Calculations on Sc2Li2CO2 (space group R-3m) with GGA-PBEsol yield a ρ_calc of 3.45 g/cm^3 and an E_hull (compound itself excluded from the hull) of 23 meV per atom.
With r²SCAN, we obtain for Y2Ca2TeSe3 (space group R-3m) a ρ_calc of 4.92 g/cm^3, an E_hull (compound itself excluded from the hull) of 27 meV per atom, a crystal binding energy relative to isolated atoms of 4.83 eV per atom and a DOS at EF of 0.26 per eV per atom.
Calculations on RhFeO3 (space group C2/m) with r2SCAN+U yield a ρ_calc of 6.10 g/cm^3 and an E_hull (compound itself excluded from the hull) of 40 meV per atom.
Calculations on CrNdSe3 (space group Pnma) with r²SCAN yield a ρ_calc of 6.53 g/cm^3 and an E_hull (compound itself excluded from the hull) of 0 meV per atom.
Calculations on GaB4O6N (space group F-43m) (non-spin-polarized) with r2SCAN+U yield a ρ_calc of 3.95 g/cm^3.
Calculations on BiInPt4Te2 (space group P-6m2) with r²SCAN yield a ρ_calc of 13.01 g/cm^3, an E_hull (compound itself excluded from the hull) of 92 meV per atom, a crystal binding energy relative to isolated atoms of 4.33 eV per atom and a DOS at EF of 0.48 per eV per atom.
Calculations on BeZn3S4 (space group I-42m) with r²SCAN yield a ρ_calc of 3.81 g/cm^3, an E_hull (compound itself excluded from the hull) of 12 meV per atom and a crystal binding energy relative to isolated atoms of 3.53 eV per atom.
With r²SCAN, we obtain for Ag3AsSe4 (space group I-42m) a ρ_calc of 5.67 g/cm^3, an E_hull (compound itself excluded from the hull) of 35 meV per atom and a crystal binding energy relative to isolated atoms of 2.80 eV per atom.
Calculations on Y3SrTe4 (space group P63mc) with r2SCAN+rVV10 yield a ρ_calc of 5.83 g/cm^3, an E_hull (compound itself excluded from the hull) of 29 meV per atom, a crystal binding energy relative to isolated atoms of 4.77 eV per atom and a DOS at EF of 0.53 per eV per atom.
Calculations on ThYH4 (space group P4/mmm) with r²SCAN yield a ρ_calc of 7.08 g/cm^3, an E_hull (compound itself excluded from the hull) of -2 meV per atom, a crystal binding energy relative to isolated atoms of 3.92 eV per atom and a DOS at EF of 0.22 per eV per atom.
Calculations on V3BN (space group Pnma) with r²SCAN yield a ρ_calc of 6.00 g/cm^3, an E_hull (compound itself excluded from the hull) of 52 meV per atom, a crystal binding energy relative to isolated atoms of 5.97 eV per atom and a DOS at EF of 0.50 per eV per atom.
With r²SCAN, we obtain for Re2MoCa2O12 (space group C2/c) a ρ_calc of 5.06 g/cm^3, an E_hull (compound itself excluded from the hull) of 25 meV per atom and a crystal binding energy relative to isolated atoms of 5.82 eV per atom.